Compound	Symmetry	System	Functional	Result
intermetallic AuCu<sub>4</sub>Al<sub>5</sub>(010) surface	Cm, no. 8	8.2 Å thick film	r2SCAN	average nearest-neighbor distance ⟨d<sub>NN</sub>⟩ 2.480 Å; slab thickness between the outermost nuclei 6.403 Å; shortest interatomic distance d<sub>min</sub> 2.410 Å
Ru2Al3	-	(001) film, about 14 Å thick, with Ge for the outermost Al	PBEsol	average nearest-neighbor distance ⟨d<sub>NN</sub>⟩ 2.539 Å; thickness excluding van der Waals radii 12.69 Å; d<sub>NN</sub> between a substituted site and the rest of the film 2.523 Å
titanium molybdenum nitride TiMoN	P3m1, no. 156	(11-20) surface plane, 4.5 Å thick film	PBEsol	average nearest-neighbor distance ⟨d<sub>NN</sub>⟩ 1.971 Å; slab thickness between the outermost nuclei 2.937 Å; shortest interatomic distance d<sub>min</sub> 1.896 Å
wurtzite AlP(11-20) surface	-	5.8 Å thick film	PBEsol	average nearest-neighbor distance ⟨d<sub>NN</sub>⟩ 2.334 Å; slab thickness between the outermost nuclei 4.220 Å; shortest interatomic distance d<sub>min</sub> 2.308 Å